Computed values

| formula | case | method | remark | Bader charge per atom of the first layer [e] |
|---|---|---|---|---|
| silver film strained to the in-plane lattice constant of bare cubic TaN(100) | 3 ML | r²SCAN+rVV10 | includes a change of the substrate itself; a soft, vacancy-free slab, unlike the real crystal | -0.18 |